r2SCAN gives the (103) surface of YNi2Ge2 (I4/mmm) (ending in Ni over Ge) an outward displacement of the outermost Ni atoms relative to the slab centre of -0.44 Å. r2SCAN gives the (001) face of CaBi<sub>2</sub>O<sub>4</sub> (C2/m, monoclinic) (outermost layer O, subsurface Bi) an outward displacement of the outermost O atoms relative to the slab centre of -0.01 Å. r2SCAN gives the (210) face of delta-Y<sub>2</sub>Si<sub>2</sub>O<sub>7</sub> (Pnma, orthorhombic) (outermost layer O, subsurface O and O) an outward displacement of the outermost O atoms relative to the slab centre of -0.14 Å. r2SCAN predicts that the (110) face of MgGa<sub>2</sub>O<sub>4</sub> (P4<sub>1</sub>22, tetragonal) (outermost layer half a layer of Ga, subsurface MgGaO<sub>4</sub> and Ga) has an outward displacement of the outermost Ga atoms relative to the slab centre of -0.86 Å.